First-principles data

reduced-density amorphous InGaZnO4 (ρ = 5.53 g cm⁻³), O atom (of a hydroxyl; neighbours In at 2.13 Å (which has 6 O), In at 2.13 Å (5 O); H at 0.972 Å; 0.97 Å from the defect) at interstitial H (charge +1; as a hydroxyl; nearest metals In at 2.6 Å, In at 2.7 Å, Zn at 2.8 Å, Zn at 3.0 Å and In at 3.1 Å) | r2SCAN ΔSCF (remark: a learned potential made the glass; without the cell's charged background, about 0.2 eV higher per unit of positive charge) | ΔE_B(O 1s) with respect to the pristine-film O average 1.95 eV